Calculated properties

Crystal  System  Theory  Remark  BE(O 1s) relative to E_vac of the surface prior to adsorption (single-line experimental calibration) [eV]  XPS chemical shift of O 1s from the substrate component [eV]  ΔBE_initial(O 1s) vs. substrate peak [eV]  O 1s core-level shift from the substrate line (final-state part only) [eV]
SiO2(101) (α-cristobalite, single SiOH: 4.9 nm⁻²)  surface O atom (bonded to H, and to Cl of the adsorbate; accepting an H bond from O, donating an H bond to O; 1.4 Å above the adsorbate-free surface's top heavy atom) beside reacted ClF3 (split into ClF2HO (with OH from the slab, with no bond to the surface) and F (on Si)), surface concentration Γ = 0.61 nm⁻²  r2SCAN ΔSCF on r2SCAN+rVV10 geometries  its lab check passed, but had no case like this; other products may be lower  538.35  0.37  0.80  -0.43